Compound	Space group	System	Method	Formation energy [eV]
InHf3N2	P6_3/mmc	neutral N vacancy defect (v_{N}), nitrogen chemical potential at its upper limit	r2SCAN	3.73
CuZn2GaTe4	I-42m	neutral Cu vacancy, Cu-rich	r2SCAN+rVV10	0.37
CdZn2Se3	Cc	neutral Cd vacancy, Cd-rich	r2SCAN+rVV10	3.58
AlZr4N3	P6_3/mmc	neutral N vacancy defect (v_{N}), nitrogen chemical potential at its upper limit	r2SCAN	3.72